DFT results

Q: What does ωB97X-D3(BJ) give for gaseous InF⁻ (doublet, anion of: indium monofluoride)?
A: The In-F distance is 2.072 Å.

Q: What does ωB97X-D3(BJ) give for gaseous InFI2⁺ (doublet, cation of: fluorodiiodoindium)?
A: The In-F distance is 1.883 Å, the In-I distance (center to ligand) is 2.627 Å, the F-In-I angle is 141 degrees and the I-In-I angle is 78 degrees.

Task: estimate the ωB97X-D3(BJ) result for the complex of InClF2 with SiH2ClF formed when InF3 and SiH2Cl2 exchange ligands in the gas phase (in the singlet electronic state).
Answer: In-F distance (bond that the reaction breaks) 4.68 Å, In-F Mayer bond order (bond that the reaction breaks) 0.00, Si-Cl distance (bond that the reaction breaks) 4.94 Å, Si-Cl Mayer bond order (bond that the reaction breaks) 0.00, In-Cl distance (bond that the reaction forms) 2.27 Å and In-Cl Mayer bond order (bond that the reaction forms) 1.08

Task: estimate the ωB97X-D3(BJ) result for the complex of InF$_{2}$ with SiH$_{3}$F produced in the gas-phase abstraction reaction between InF$_{3}$ and SiH$_{3}$ (spin doublet).
Answer: In-F distance (bond that the reaction breaks) 2.39 Å, In-F Mayer bond order (bond that the reaction breaks) 0.15, Si-F distance (bond that the reaction forms) 1.66 Å and Si-F Mayer bond order (bond that the reaction forms) 0.86

Q: What does ωB97X-D3(BJ) give for gaseous InF3(NHMe2)⁻ (doublet, anion of: (dimethylamine)trifluoroindium)?
A: The In-F distance (center to ligand) is 2.084 Å, the In-N distance is 2.412 Å, the smallest F-In-F angle is 111 degrees, the largest F-In-F angle is 118 degrees, the smallest F-In-N angle is 77 degrees and the largest F-In-N angle is 79 degrees.